r2SCAN predicts that tetragonal YRuSi in P4/nmm has a shear modulus of 65 GPa and a Young's modulus of 163 GPa.

r2SCAN+rVV10 predicts that Cs2S2 in Immm has a net magnetic moment of 0.00 μB/atom.

HSE06 (on a learned potential's structures, which DFT didn't relax again where its forces were small, with any size correction from that potential's own relaxations, and in HSE06's lattice) predicts that BiInO4 in Cmmm (remark: here with no correction for the supercell's size) has a migration barrier for O by vacancies in all three directions, by HSE06 of 1.24 eV.

r2SCAN gives tetragonal CrNi9Ge2 in P4/mmm a volume of 11.0 Å³/atom.